Simulation summary

Quantum ESPRESSO (PBE, equivalent core) run on NC-Si-NH-Si(O)-PH2 dimer structure at ε = −1% finished: N 1s core-level shift = -1.07 eV, shift in 2p binding energy of the Si atom on the left = 1.36 eV
r²SCAN+rVV10 run on SSeZr in C2/m, (10-1) surface finished: valence band maximum below the vacuum level = 6.10 eV